Calculated properties

Pb<sub>4</sub>TiO<sub>6</sub> (#9), conduction-band electrons
functional: HSE06+SOC
Seebeck coefficient at 600 K (doping 1e+18 per cm³): -638 μV/K
Seebeck coefficient at 600 K (doping 1e+19 per cm³): -440 μV/K
Seebeck coefficient at 600 K (doping 1e+20 per cm³): -244 μV/K
Seebeck coefficient at 600 K (doping 1e+21 per cm³): -64 μV/K

DyPt2Si (Pnma, #62)
functional: r²SCAN
superconducting temperature at other mu star without 4f moments (0.10): 1.1 K
superconducting temperature at other mu star without 4f moments (0.16): 0.32 K

hafnium pentatelluride (#63)
functional: HSE06+SOC
undoped carriers of each sign (300 K): 1.5e+18 per cm³
undoped carriers of each sign (600 K): 1.3e+19 per cm³
undoped carriers of each sign (900 K): 3.8e+19 per cm³

gasparite-(La) (lanthanum arsenate), free holes
functional: r2SCAN+SOC
Seebeck coefficient at 300 K (doping 1e+18 per cm³): 656 μV/K
Seebeck coefficient at 300 K (doping 1e+19 per cm³): 458 μV/K
Seebeck coefficient at 300 K (doping 1e+20 per cm³): 264 μV/K
Seebeck coefficient at 300 K (doping 1e+21 per cm³): 96 μV/K

Ba<sub>3</sub>AlN<sub>3</sub> (#176), at a temperature of 600 K
functional: r²SCAN
cubic forces at classical thermal displacements percent of harmonic: 27
four phonon percent of heat carrying phonons scattering: 19
tunnelling percent of conductivity: 22

Y<sub>6</sub>UO<sub>12</sub> (#148)
functional: r²SCAN
electron Frohlich coupling: 11.9
mean longitudinal polar phonon: 68 meV

inverse spinel copper(II) gallate (#74), at a temperature of 300 K
functional: r²SCAN
median free path (heat carriers): 150 nm
median speed (heat carriers): 3.8 km/s
median lifetime (heat carriers): 34 ps

ZrSn<sub>2</sub> (#70), 3d core orbital of tin, reference: white tin, in space group 141
functional: r²SCAN
binding energy from the Fermi level: 484.79 eV
binding energy shift: -0.11 eV
initial state part of the shift: -0.24 eV
screening part of the shift: 0.13 eV

NaCaVO<sub>4</sub> (#63)
functional: r²SCAN
mean on site force constant (Na): 49 N/m
mean on site force constant (Ca): 130 N/m
mean on site force constant (V): 825 N/m
mean on site force constant (O): 233 N/m

olivine-type NaHoGeO<sub>4</sub>, at a temperature of 600 K
functional: r²SCAN
lattice thermal conductivity (a): 2.0 W/(m K)
lattice thermal conductivity (b): 3.0 W/(m K)
lattice thermal conductivity (c): 2.2 W/(m K)

CsNaS (#129), free holes
functional: HSE06+SOC
Seebeck coefficient at 600 K (doping 1e+18 per cm³): 734 μV/K
Seebeck coefficient at 600 K (doping 1e+19 per cm³): 536 μV/K
Seebeck coefficient at 600 K (doping 1e+20 per cm³): 344 μV/K
Seebeck coefficient at 600 K (doping 1e+21 per cm³): 187 μV/K

BaNi2P4 (Immm)
functional: r²SCAN
resistivity at 300 K (a): 31 μΩ cm
resistivity at 300 K (b): 16 μΩ cm
resistivity at 300 K (c): 24 μΩ cm